DFT results

| Formula | Symmetry | Theory | E_form [eV per atom] | expt. |
|---|---|---|---|---|
| SrPtPuO6 | P-31c | r2SCAN | -2.15 | - |
| ThCdRb2S4 | P2/m | r2SCAN+rVV10 | -1.62 | - |
| YAs3S6 | P2_1/m | r2SCAN+rVV10 | -0.69 | - |
| Bi2MoO10Te2 | C2/c | r2SCAN+rVV10 | -1.54 | - |
| Ag3CoSc4 | P4/mmm | r2SCAN | -0.28 | - |
| CrSrF5 | P2_12_12_1 | r2SCAN+U | -3.58 | - |
| GePSe | Pnna | r2SCAN+rVV10 | -0.17 | - |
| Zn8O14B3H3 | R32 | r2SCAN | -1.79 | - |
| C12H18Fe3N4O18 | P-1 | r2SCAN+U+rVV10 | -0.89 | - |
| GaZn2PdLa | Imm2 | r2SCAN | -0.60 | - |
| Ti2MgO4 | P2_1 | r2SCAN+U | -3.07 | - |
| Cd2PbCl6 | P-31m | r2SCAN+rVV10 | -1.42 | - |
| Ba3BiI3 | Pm-3m | r2SCAN+rVV10 | -1.78 | - |
| CuPt2Cr | P4/mmm | r2SCAN | -0.32 | - |
| dilanthanum triselenide | R-3c | r2SCAN+rVV10 | -2.25 | La2Se3 (I-43d): formation enthalpy = -933.5 kJ/mol |
| C24H20Mn3N10O10 | P-1 | r2SCAN+rVV10 | -0.37 | - |
| KBr4 | P-1 | r2SCAN+rVV10 | -0.80 | - |
| U3Pb2S8 | C2/m | r2SCAN+rVV10 | -1.36 | - |
| CrK3Br6 | P2_1/c | r2SCAN+U+rVV10 | -1.58 | - |
| NaFeCl5 | C2/c | r2SCAN+U+rVV10 | -1.07 | - |
| Hf3Se | Cmcm | r2SCAN | -0.64 | - |
| Ga3RhTi2 | P6_3/mmc | r2SCAN | -0.63 | - |
| VCuRb2I6 | C2 | r2SCAN+U+rVV10 | -0.92 | - |
| PuRb6O6 | R-3 | r2SCAN+U | -1.92 | - |
| UAcLi2F8 | I-4 | r2SCAN+U | -3.87 | - |
| Sc2Ti4Al3N3 | C2/c | r2SCAN | -1.30 | - |
| Cs2CaCdP2 | P-4m2 | r2SCAN+rVV10 | -0.79 | - |
| GaTeF | Pm | r2SCAN+rVV10 | -1.41 | - |
| TiLi2Rb3F9 | P-3m1 | r2SCAN | -3.33 | - |
| ScHf2Ru4Al | R-3m | r2SCAN | -0.77 | - |
| Pd4MgSc2Y | R-3m | r2SCAN | -0.84 | - |
| C6H12O6 | P21 | r2SCAN+rVV10 | -0.61 | - |